First-principles data

We ran r²SCAN on LiRuIn2 in Fm-3m and found that its vibrational Helmholtz free energy at 50 K is 32 meV/atom, its vibrational Helmholtz free energy at 100 K is 27 meV/atom, its vibrational Helmholtz free energy at 200 K is 7 meV/atom, its vibrational Helmholtz free energy at 298 K is -24 meV/atom, its vibrational Helmholtz free energy at 600 K is -161 meV/atom and its vibrational Helmholtz free energy at 1000 K is -402 meV/atom.